Simulation summary

- InGa2AlO6 (R3, No. 146), R3 configuration, 100% heteroatomic pairs: MACE-MPA-0+D3(BJ) (machine-learned potential) volume per atom 10.2 Å^3/atom
- LaZnPO (P4/nmm, No. 129), (100) plane strained biaxially by +1%: DFT (LDA) conduction-band effective mass 0.25 m₀
- CuAlO2 (R-3m): DFT (PBEsol) density 5.518 g/cm^3, mean NN distance 2.016 angstrom, lattice constant a 2.807 angstrom, cell parameter along the c axis 16.21 angstrom, mean distance d_avg of the 12 nearest atoms from the Cu site 2.578 angstrom [experiment: density = 5.06 g/cm³ (delafossite), a = 2.86 Å (delafossite)]
- Cu2CdTiTe4 (I-42m), -0.5% uniaxial strain along [110]: DFT (PBE) lattice constant a 6.197 angstrom, cell parameter along the c axis 12.34 angstrom, density 5.591 g/cm^3, mean NN distance 2.647 angstrom, shortest Cd–X distance (X in the first shell) 2.865 angstrom, maximum first-shell Cd–neighbour separation r_max 2.866 angstrom